[DFT-r2SCAN] Pt4Ni3PdAu4In4 (space group I4mm, no. 107): electronic DOS in a window of about ±0.4 eV centered on the Fermi energy = 0.383 states/eV per atom